Calculated properties

According to r²SCAN, ZrNb₂Ge [#63] has a C11 of 203 GPa, a C12 of 80.6 GPa, a C13 of 166 GPa, a C22 of 304 GPa, a C23 of 99.2 GPa and a C33 of 219 GPa. According to r²SCAN, hexagonal praseodymium hydroxide has a C11 of 100 GPa, a C12 of 41.4 GPa, a C13 of 50.1 GPa, a C33 of 155 GPa and a C44 of 16.0 GPa. According to r²SCAN, Ti3Fe4Zn [P4/mmm] has a C11 of 185 GPa, a C12 of 105 GPa, a C13 of 78.2 GPa, a C33 of 187 GPa, a C44 of 54.9 GPa and a C66 of 77.0 GPa. According to r²SCAN, ScCrPt6 [P4/mmm] has a C11 of 320 GPa, a C12 of 184 GPa, a C13 of 172 GPa, a C33 of 327 GPa, a C44 of 110 GPa and a C66 of 123 GPa. At the r²SCAN level, Mg₃Au [#165] shows a C11 of 111 GPa, a C12 of 50.4 GPa, a C13 of 33.2 GPa, a C33 of 122 GPa, a C44 of 33.0 GPa and a C14 of -0.5 GPa. At the r²SCAN level, K₂LiBO₃ [#5] shows a C44 of 12.0 GPa, a C55 of 24.3 GPa, a C66 of 33.3 GPa, a C15 of -12.2 GPa, a C25 of -3.3 GPa and a C35 of -7.1 GPa. According to r²SCAN+U, Ca₂FeWO₆ [#1] has a C11 of 263 GPa, a C12 of 133 GPa, a C13 of 96.0 GPa, a C22 of 240 GPa, a C23 of 88.4 GPa and a C33 of 122 GPa. At the r²SCAN level, Ag₄SnBi [#216] shows a C11 of 93.7 GPa, a C12 of 69.7 GPa and a C44 of 24.9 GPa. At the r²SCAN level, V₆Mo₅Al [#71] shows a C44 of 59.4 GPa, a C55 of 109 GPa and a C66 of 58.4 GPa. According to r²SCAN+rVV10, ZnAl2TeSe3 [P1] has a C44 of 37.5 GPa, a C55 of 37.4 GPa, a C66 of 36.0 GPa, a C14 of 0.6 GPa, a C15 of -4.1 GPa and a C16 of 3.3 GPa. According to r²SCAN, YSc9Zr2 [P4/mmm] has a C11 of 90.5 GPa, a C12 of 31.3 GPa, a C13 of 46.5 GPa, a C33 of 78.8 GPa, a C44 of 40.4 GPa and a C66 of 44.5 GPa. At the r²SCAN+rVV10 level, TiSnS₃ [#11] shows a C11 of 96.4 GPa, a C12 of 27.3 GPa, a C13 of 16.1 GPa, a C22 of 103 GPa, a C23 of 20.3 GPa and a C33 of 40.1 GPa. At the r²SCAN level, Ca2Fe2As2N [C2/m] shows a C46 of 0.3 GPa. According to r²SCAN, BaSr(SeO3)2 [R-3] has a C15 of -3.5 GPa. According to r²SCAN, ZnTi₄N₂S [#187] has a C11 of 309 GPa, a C12 of 93.5 GPa, a C13 of 96.1 GPa, a C33 of 294 GPa and a C44 of 119 GPa. According to r²SCAN, La2Mg3Pd2 [C2/m] has a C44 of 42.4 GPa, a C55 of 25.7 GPa, a C66 of 22.9 GPa, a C15 of 2.9 GPa, a C25 of -3.1 GPa and a C35 of 2.2 GPa. At the r²SCAN level, Hf₄VIr₃ [#139] shows a C11 of 286 GPa, a C12 of 127 GPa, a C13 of 149 GPa, a C33 of 291 GPa, a C44 of 77.0 GPa and a C66 of 39.5 GPa. At the r²SCAN+rVV10 level, C26H32N2O8 [P-1] shows a C24 of -0.5 GPa, a C25 of 0.9 GPa, a C26 of -2.0 GPa, a C34 of 3.8 GPa, a C35 of 0.9 GPa and a C36 of 2.7 GPa. At the r²SCAN level, CaRu2AsP [I4mm] shows a C11 of 266 GPa, a C12 of 99.8 GPa, a C13 of 53.8 GPa, a C33 of 105 GPa, a C44 of 53.4 GPa and a C66 of 125 GPa. At the r²SCAN+rVV10 level, Y5SnTe4 [I4/m] shows a C16 of 23.8 GPa. At the r²SCAN level, CaLaRh₂Al [#44] shows a C11 of 148 GPa, a C12 of 69.9 GPa, a C13 of 65.0 GPa, a C22 of 149 GPa, a C23 of 41.5 GPa and a C33 of 115 GPa. According to r²SCAN+U, Ag₃FeF₈ [#1] has a C24 of 0.7 GPa, a C25 of -1.0 GPa, a C26 of -1.0 GPa, a C34 of 0.4 GPa, a C35 of 2.7 GPa and a C36 of 1.6 GPa. According to r²SCAN, SrLa3Ni8 [R3m] has a C11 of 141 GPa, a C12 of 85.1 GPa, a C13 of 82.6 GPa, a C33 of 146 GPa, a C44 of 25.7 GPa and a C14 of -2.7 GPa. At the r²SCAN+U level, La₄Co₃FeO₁₂ [#2] shows a C44 of 78.5 GPa, a C55 of 83.4 GPa, a C66 of 76.5 GPa, a C14 of 3.5 GPa, a C15 of -0.8 GPa and a C16 of -7.8 GPa. According to r²SCAN+U, MgNiAu₂O₆ [#15] has a C44 of 68.9 GPa, a C55 of 80.8 GPa, a C66 of 66.9 GPa, a C15 of 0.4 GPa, a C25 of 13.3 GPa and a C35 of 5.3 GPa. At the r²SCAN+rVV10 level, Sr3Sb2O [Cmcm] shows a C11 of 67.2 GPa, a C12 of 29.6 GPa, a C13 of 20.2 GPa, a C22 of 99.0 GPa, a C23 of 21.6 GPa and a C33 of 73.0 GPa. At the r²SCAN level, CaLaNi₂Ge₄ [#38] shows a C11 of 168 GPa, a C12 of 44.3 GPa, a C13 of 79.5 GPa, a C22 of 140 GPa, a C23 of 63.9 GPa and a C33 of 159 GPa. According to r²SCAN, HfRh₆Al₅ [#65] has a C44 of 110 GPa, a C55 of 108 GPa and a C66 of 113 GPa. According to r²SCAN, Zr4Nb2Ga3C3 [C2/c] has a C44 of 103 GPa, a C55 of 102 GPa, a C66 of 102 GPa, a C15 of 0.0 GPa, a C25 of 0.9 GPa and a C35 of 0.6 GPa. At the r²SCAN level, LiYSiO₄ [#14] shows a C11 of 243 GPa, a C12 of 82.5 GPa, a C13 of 74.9 GPa, a C22 of 180 GPa, a C23 of 79.1 GPa and a C33 of 193 GPa. At the r²SCAN level, CuGa6 [Cmcm] (remark: elastically unstable) shows a C44 of 14.4 GPa, a C55 of 14.5 GPa and a C66 of -3.6 GPa. According to r²SCAN, Cu₂MgIn₂S₅ [#8] has a C44 of 32.4 GPa, a C55 of 32.0 GPa, a C66 of 15.9 GPa, a C15 of -3.4 GPa, a C25 of -6.2 GPa and a C35 of 10.6 GPa.